Computed values

When an added O atom (bonded to 5 Ti at 2.00 to 2.31 Å; in the electrode's outer plane) at O on N's site (in the electrode's outer plane) in a stack of amorphous ZrO2 between TiN(001) electrodes with 5.2 more O per nm² is calculated with LAK ΔSCF on r2SCAN geometries (remark: atoms' shifts narrowly missed their lab check; one small model of the interface; the shift's zero is unsure by a few tenths of an eV), the O 1s binding energy shift with respect to the average in defect-free amorphous ZrO2 at 3–5.5 Å from the metal is 0.48 eV.
We ran r2SCAN ΔSCF on the O atom (of those within 4 Å) whose 1s level changes most at an O vacancy (charge +2) in amorphous InGaZnO_x (In/Ga/Zn molar ratio 2/1/3) (remark: not checked against measurements; a learned potential made the glass; without the cell's charged background, about 0.2 eV higher per unit of positive charge; some sites include a lasting rearrangement of the glass) and found that its O 1s BE shift vs. the defect-free film's O mean (average of 30 sites) is 0.34 eV, its minimum ΔEB(O 1s) over 30 sites, referenced to the mean for O in the defect-free film is -0.58 eV, its O 1s core-level binding energy shift relative to the O average in the defect-free film (maximum over 30 sites) is 1.17 eV, its ΔEB(O 1s) averaged over the 3 sites with a first coordination shell of 3 In and 1 Zn, measured from the mean O value in the film without defects is 0.25 eV, its O 1s core-level shift (CLS) averaged over the 5 sites with 1 In, 1 Ga and 2 Zn as bonded neighbours, referenced to the mean O binding energy in the defect-free film is 0.58 eV and its ΔEB(O 1s) averaged over the 7 sites with a first coordination shell of 1 In and 3 Zn, measured from the mean O value in the film without defects is 0.17 eV.
When an O atom (neighbours Zn at 1.91 Å (which has 4 O), In at 2.11 Å (5 O), In at 2.14 Å (5 O); 2.6 Å from the defect) at an O vacancy holding two H (charge 0; as two H on metals; the missing O was bonded to 4 Zn; nearest metals Zn at 1.7 Å, Zn at 2.0 Å, Zn at 2.1 Å, Zn at 2.6 Å and In at 3.1 Å) in amorphous In-Zn oxide (In:Zn = 1:5) is calculated with LAK ΔSCF on r2SCAN geometries (remark: not checked against measurements; a learned potential made the glass), the O 1s core-level binding energy shift relative to the O average in the defect-free film is 0.19 eV.
We ran HSE06 ΔSCF on an O atom (bonded to 3 Al at 1.70 to 1.95 Å; 3.8 Å from the defect's centre; 2.8 Å into the amorphous Al2O3 from the interface) at interstitial H (charge -1; 0.9 Å into the Si from the interface) in a stack of Al2O3-on-silicon system with (001) substrate orientation (remark: atoms' shifts narrowly missed their lab check; one small model of the interface) and found that its O 1s BE shift vs. the same atom without the defect is 1.02 eV.
When the Al-Ti pair (Al_Hf–Ti_Hf) in baddeleyite-type hafnium oxide (charge -1, atom: O with 1 Al at 1.85 Å, 1 Ti at 2.01 Å and 1 Hf at 2.04 Å, 1.8 Å from the defect) is calculated with PBEsol ΔSCF on r2SCAN geometries (remark: such values missed their lab check), the O 1s core-level shift relative to the same site in the perfect crystal is -0.30 eV and the ΔEB(O 1s) relative to the perfect-crystal O site average is -0.54 eV.
When La on Zr's site next to Ti on Hf's site in HfZrO4 (Pc) (polar orthorhombic phase, Hf and Zr in alternate (001) planes, charge -1, atom: O with 1 Ti at 1.85 Å, 1 Zr at 2.11 Å and 1 La at 2.25 Å, 1.9 Å from the defect) is calculated with HSE06 ΔSCF on r2SCAN geometries (remark: such values missed their lab check), the O 1s core-level shift relative to the same site in the perfect crystal is -0.30 eV and the ΔEB(O 1s) relative to the perfect-crystal O site average is -0.54 eV.
When an O atom (neighbours Ga at 1.85 Å (which has 4 O), Ga at 1.90 Å (5 O), In at 2.11 Å (5 O); 2.6 Å from the defect) at an O vacancy (charge +2; the missing O was bonded to 3 Ga; nearest metals Ga at 1.8 Å, Ga at 2.1 Å, Ga at 2.8 Å, In at 3.1 Å and Ga at 3.5 Å) in amorphous In-Ga oxide (In:Ga = 1:2) is calculated with r2SCAN ΔSCF (remark: not checked against measurements; a learned potential made the glass; without the cell's charged background, about 0.2 eV higher per unit of positive charge), the O 1s core-level binding energy shift relative to the O average in the defect-free film is 0.26 eV.
We ran r2SCAN ΔSCF on an O atom (neighbours Ga at 1.90 Å (which has 4 O), In at 2.08 Å (5 O), In at 2.19 Å (6 O); 2.47 Å from the defect) at interstitial H (charge -1; as H on metal; nearest metals Zn at 1.6 Å, Ga at 1.8 Å, In at 3.1 Å, In at 3.3 Å and In at 3.3 Å) in amorphous In-Ga-Zn oxide (In:Ga:Zn = 3:1:1) (remark: not checked against measurements; a learned potential made the glass; usually not the lowest form at this charge; without the cell's charged background, about 0.2 eV higher per unit of positive charge) and found that its O 1s core-level binding energy shift relative to the O average in the defect-free film is -0.63 eV.